Task: estimate the RPBE//rev-vdW-DF2 result for the surface reaction CH3OH_ads → CH2OH_ads + H_ads on Mo(321) with 3.0 × 10¹⁴ cm⁻² of preadsorbed (CH3)3CN (1.67 nm² cell) (remark: not checked against measurements; the layer has a lower arrangement that the search missed; the search may have missed a lower arrangement of the layer).
Answer: energy of reaction with all species adsorbed separately -0.61 eV

Q: What does rev-vdW-DF2 give for the elementary step cod* → cyclo[CCH2CH2CHCHCH2CH2CH]* + H* on the Rh(100) surface (cod: 1,5-cyclooctadiene) (remark: not checked against measurements)?
A: The energy of reaction with all species adsorbed separately is -0.37 eV.

Task: estimate the rev-vdW-DF2 on r2SCAN+rVV10 geometries result for the reaction Si-O + H2S → Si-SH + H-O of one molecule with one Si-O bond in amorphous SiOCN (hydrogen content 11 at.%, cell composition Si40O40N18C10H14) (at one 1.61 Å bond picked as typical, with the attacked Si bonded to 2 O, 1 N and 1 C, and the leaving O to 2 Si at an angle of 152° to the bond) (remark: the same calculation in r2SCAN+rVV10 missed its lab check on reaction energies; the glass is a bond-switching model; the attacked bond doesn't fully break).
Answer: E(product) − E(empty glass) − E(free molecule) 1.90 eV

Q: What does rev-vdW-DF2 give for the reaction Zr(C2H4)CpCl2* → ZrCpCl2* + C2H4* on Al-terminated D023-ZrAl3(110) (remark: this method puts whole depositions too far uphill)?
A: The energy of reaction with all species adsorbed separately is -0.40 eV.

Task: estimate the PBE0-D3(BJ) on r2SCAN+rVV10 geometries result for the reaction Ti-O + H2 → Ti-H + H-O of one molecule with one Ti-O bond in SrTiO3 (amorphous) (at one 1.99 Å bond picked as typical, with the attacked Ti bonded to 5 O, and the leaving O to 2 Ti and 2 Sr at angles of 86°, 97° and 101° to the bond) (remark: the same calculation in r2SCAN+rVV10 missed its lab check on reaction energies; a learned potential made the glass; other bonds change too; the search is unsure in glasses with a metal; reducing the cations instead may be far more favourable).
Answer: E(product) − E(empty glass) − E(free molecule) 1.10 eV

Q: What does HSE06-D3(BJ)//r2SCAN+rVV10 give for the etch step (*Br)(*O)2ZnBr → the surface without it + ZnBr2(g) (ZnBr2 leaving; once the site has reacted with 2 HBr) on unterminated a-InGaZnO4 slab (at the Zn that starts bonded to O at 1.92, O at 2.03, Br at 2.33 and Br at 2.63 Å, whose 1.92 Å bond breaks, whose 2.03 Å bond breaks, 1.16 nm² cell) (remark: not checked against measurements; one patch of a glass that a learned potential made; other bonds change too)?
A: The ΔE for the reaction giving separated products is 2.23 eV and the desorption energy E_des of the volatile product is 1.71 eV.

Task: estimate the r2SCAN+rVV10//rev-vdW-DF2 result for the NH3* → NH2* + H* step on the (0001) facet of Ru precovered with 1.3 hfac per nm² (1.59 nm² cell, hfac: hexafluoroacetylacetonate) (remark: not checked against measurements).
Answer: energy of reaction with all species adsorbed separately 0.19 eV

Task: estimate the RPBE//rev-vdW-DF2 result for the reaction EtCpH* → (EtCp)* + H* on Al/Ru-terminated RuAl(110) (EtCpH: 1-ethylcyclopentadiene) (remark: not checked against measurements).
Answer: energy of reaction with all species adsorbed separately -0.32 eV